| crystal | symmetry | method | mean interband ε″ (800–2500 nm) |
|---|---|---|---|
| Ca3AuN | Pnma | r2SCAN meta-GGA | 15 |
| CrFeIr6 | P4/mmm | r2SCAN meta-GGA | 75 |
| PdPt3In2Te6 | P-3m1 | r2SCAN+rVV10 | 35 |
| Mg2Rh5B3 | P4/mbm | r2SCAN meta-GGA | 29 |
| Pd6Pt2Sn | C2/m | r2SCAN meta-GGA | 51 |
| Ta3Be2B4 | C2/m | r2SCAN meta-GGA | 18 |
| SrMg8Ag4 | I4/mmm | r2SCAN meta-GGA | 41 |
| Ta3Nb3B4 | Amm2 | r2SCAN meta-GGA | 34 |
| Ti3Mn2Ru | P4/mmm | r2SCAN meta-GGA | 37 |
| La2NiGe | P21/m | r2SCAN meta-GGA | 30 |
| MoCrGaC | P63mc | r2SCAN meta-GGA | 36 |
| Ag2Au6Ge | Cmmm | r2SCAN meta-GGA | 50 |
| Sc2SiSe | P4/mmm | r2SCAN meta-GGA | 21 |
| Y3Pd2In4 | P-6 | r2SCAN meta-GGA | 28 |
| V | Pmma | r2SCAN meta-GGA | 36 |
| Ba8PdPt3 | R-3m | r2SCAN+rVV10 | 18 |
| BaAg4As3 | P4/mmm | r2SCAN meta-GGA | 11 |
| Ta6NiSn2 | P-62m | r2SCAN meta-GGA | 40 |
| Pd5TlP | P4/mmm | r2SCAN meta-GGA | 45 |
| SrLaNi2As2 | P-3m1 | r2SCAN meta-GGA | 18 |
| La2RhGa4Sn2 | I4/mmm | r2SCAN meta-GGA | 34 |
| ZrBi2 | C2/m | r2SCAN+rVV10 | 39 |
| La2Ir2Sn | Immm | r2SCAN meta-GGA | 28 |
| WRe3Be8 | P3m1 | r2SCAN meta-GGA | 40 |